Calculated properties

the reaction N2O* → N2* + O* on Ru(0001) precovered with 5.9 Cl per nm², 1.02 nm² cell
functional: r2SCAN+rVV10//rev-vdW-DF2
remark: the same calculation in rev-vdW-DF2 missed its lab check on clean surfaces' barriers; the saddle is mainly another motion than the bond's breaking
activation barrier from the adsorbed reactant: 0.85 eV
reverse activation barrier from the separately adsorbed products: 3.96 eV
energy of the transition state relative to the gas-phase reactant: 0.05 eV
energy of the transition state less that on the clean surface, both relative to the gas: 1.49 eV